Calculated properties

rhombohedral Zr5Hf2C7 (R-3m), neutral Zr vacancy defect (site 3 of 3), 42-atom simulation cell, with respect to the elemental phases by rev-vdW-DF2 (remark: doubtful: it includes the strain energy of another functional's geometry) → defect formation enthalpy ΔHf 9.6 eV
cubic WV6Ge (Pm-3), neutral W vacancy defect, 32-atom simulation cell, with respect to the elemental phases by DFT-PBEsol → defect formation enthalpy ΔHf 2.9 eV
orthorhombic ZnTi3O (Cmcm), neutral O vacancy defect, 30-atom simulation cell, with respect to the elemental phases by DFT-PBEsol → defect formation enthalpy ΔHf 6.3 eV
Ta3Nb2Au (P4/mmm), neutral Nb-on-Au antisite, 24-atom cell, from the pure elements by vdW-DF-cx (remark: doubtful: it includes the strain energy of another functional's geometry) → defect formation enthalpy ΔHf 0.0 eV
Ge3Si (R-3), neutral Ge interstitial, 64-atom cell, Si-rich by DFT-PBEsol (remark: doubtful: the cell, or its vacuum, may be too small for this result) → defect formation enthalpy ΔHf 2.3 eV
KSrBr3 (R-3), neutral Sr vacancy, 30-atom cell, from the pure elements by DFT-PBEsol → defect formation enthalpy ΔHf 7.4 eV
cubic ZnCoSb (F-43m), neutral native Sb interstitial, 24-atom simulation cell, with respect to the elemental phases by DFT-PBEsol → defect formation enthalpy ΔHf 1.6 eV
rhombohedral AgPd2La3 (R-3c), neutral La-on-Ag antisite defect, 24-atom simulation cell, with respect to the elemental phases by DFT (r2SCAN) → defect formation enthalpy ΔHf 1.0 eV
rhombohedral YMg5 (R32), neutral Y vacancy defect, Mg-rich environment, 24 atoms per supercell by DFT (LDA) (remark: doubtful: it includes the strain energy of another functional's geometry) → defect formation enthalpy ΔHf 0.9 eV
tetragonal Au2Pt (I4/mmm), neutral Pt-on-Au antisite defect, Pt-rich environment, 27 atoms per supercell by optB86b-vdW (remark: doubtful: it includes the strain energy of another functional's geometry) → defect formation enthalpy ΔHf 0.1 eV
monoclinic SnMn4O8 (C2/m), neutral O vacancy defect (site 3 of 3), 26-atom simulation cell, with respect to the elemental phases by hybrid DFT (HSE06) (remark: not the ground state; doubtful: it includes the strain energy of another functional's geometry) → defect formation enthalpy ΔHf 3.5 eV
Ga8Te3Se5 (Pm), neutral Cu interstitial, 32-atom cell, from the pure elements by TM (remark: doubtful: it includes the strain energy of another functional's geometry) → defect formation enthalpy ΔHf 1.8 eV
monoclinic CoSc4Sb (C2/c), neutral Sc vacancy defect (12-fold site), 24-atom simulation cell, with respect to the elemental phases by r2SCAN+SOC (remark: doubtful: it includes the strain energy of another functional's geometry) → defect formation enthalpy ΔHf 2.1 eV
rhombohedral AlTaHf2C3 (R3m), neutral Hf vacancy defect (site 2 of 2), 28-atom simulation cell, with respect to the elemental phases by PET-OMat-S (machine-learned potential) → defect formation enthalpy ΔHf 7.0 eV
tetragonal AlGaIn2Sb4 (P-4m2), neutral Al vacancy defect, 32-atom simulation cell, with respect to the elemental phases by PET-MAD-S 1.6 (machine-learned potential) → defect formation enthalpy ΔHf 2.5 eV
trigonal TiZr3SeTe7 (P3m1), neutral Zr vacancy defect (site 3 of 3), 36-atom simulation cell, with respect to the elemental phases by r2SCAN+SOC (remark: doubtful: it includes the strain energy of another functional's geometry) → defect formation enthalpy ΔHf 5.2 eV